Computed values

With PBE, we obtain for P2S5 (space group Fdd2) a conduction-band effective mass of 0.66 mₑ.

Calculations on W3MoO12 (space group Pmm2) (+1.5% uniaxial strain along [010]) with r²SCAN yield a volume of 14.0 Å³ per atom.

Calculations on a sheet of CdSiSeTe2 (-0.5% uniaxial strain in its plane, at right angles to a shortest lattice vector) with PBE yield an E_strain of 0.028 meV per atom and a 2D uniaxial stress σ (positive in tension) of -0.170 N/m.

Calculations on an ultrathin sheet of BiP with HSE06@PBE (remark: doubtful: the step to a band edge, which was taken from another method's bands, may not hold here) yield a theoretical band-gap energy of 0.29 eV.